Calculated properties

compound, space group, system, functional, remark, result, lab value
AlSb (110) surface, -, 10.9 Å thick, GGA-PBE, -, conduction band minimum below the vacuum level 4.06 eV, "electron affinity = 3.65 eV (single crystal, (110) face, photoelectric threshold minus gap)"
MgZn2O3, I-4m2, "Mg_Zn^0 defect, biaxially strained by -2.4% in the (001) plane, supercell of 30 atoms, pure-element chemical potentials", BLYP, doubtful: it includes the strain energy of another functional's geometry, formation enthalpy -2.74 eV, -